{"formula": "MgSe2(0 0 1) surface", "sg": "Pnnm", "case": "top layer MgSe2, then MgSe2", "xc": "DFT-r2SCAN", "mean of the two principal surface stresses (tension positive) [N/m]": 0.5}
{"formula": "strontium bismuth tantalum oxide(0 1 0) surface", "sg": "Aea2", "case": "top layer a half-occupied layer of O, then Bi, from the bulk band edges", "xc": "DFT-HSE06", "VBM depth below vacuum [eV]": 6.68}
{"formula": "Cd5SeS4", "sg": "R3m", "case": "F on Se's site", "xc": "DD-RSH-CAM", "remark": "further charges may be stable", "(−1/+1) charge transition level above the VBM [eV]": 2.17, "(−1/+1) charge transition level below the CBM [eV]": 0.05}
{"formula": "ordered ZnSe0.75S0.25", "sg": "P-43m", "case": "S_i, at the chemical potential limit most favorable to the defect", "xc": "r2SCAN with HSE06 band edges", "charge-state +2 formation energy (E_F at the VB maximum) [eV]": 1.92, "charge-state +1 formation energy (E_F at the VB maximum) [eV]": 1.77, "charge-state 0 formation energy (E_F at the VB maximum) [eV]": 2.42, "charge-state -2 formation energy (E_F at the VB maximum) [eV]": 7.41}
{"formula": "tricalcium tellurate", "sg": "P21/c", "case": "neutral Vac_O, 4e (0.17, 0.18, 0.45), O-rich environment", "xc": "DFT-r2SCAN", "ΔE_f [eV]": 3.93}
{"formula": "NiVO4", "sg": "C2/m", "case": "neutral Va_O, Wyckoff position 4i (0.14, 0, 1.0), O-rich limit", "xc": "r2SCAN+U", "formation energy before relaxation [eV]": 3.19, "ΔM_tot [μ_B]": 2}
{"formula": "L12 Cu3Ag", "sg": "Pm-3m", "case": "Cu migration by the vacancy mechanism, path: the easiest", "xc": "r2SCAN on a learned potential's paths", "migration barrier [eV]": 0.59}
{"formula": "SbAsO4", "sg": "P21/m", "case": "Sn_Sb", "xc": "r2SCAN+rVV10 with HSE06 band edges", "300 K emission peak width (FWHM) for capture of a CBM electron by the 0 charge state [eV]": 0.62}
{"formula": "V6Ga2C", "sg": "I4/mmm", "case": "(101) surface, ending in V over V2Ga", "xc": "DFT-r2SCAN", "WF [eV]": 4.33}
{"formula": "Cu2Ga2SeS3", "sg": "C2", "case": "Vac_Se", "xc": "DFT-HSE06", "remark": "further charges may be stable", "(0/+2) charge transition level above the VBM [eV]": 0.19, "(0/+2) charge transition level below the CBM [eV]": 1.75, "(−2/0) charge transition level above the VBM [eV]": 1.64, "(−2/0) charge transition level below the CBM [eV]": 0.30}
{"formula": "CoNbO4(0 0 1) surface", "sg": "C2/m", "case": "top layer 2 O, then Co", "xc": "r2SCAN+U", "position of filled surface states above the valence band edge [eV]": 0.78, "mean of the two principal surface stresses (tension positive) [N/m]": 3.7}
{"formula": "KLi2BO3", "sg": "Pnma", "case": "(100) surface, ending in K over O, from the bulk band edges", "xc": "DFT-r2SCAN", "electron affinity [eV]": -0.34}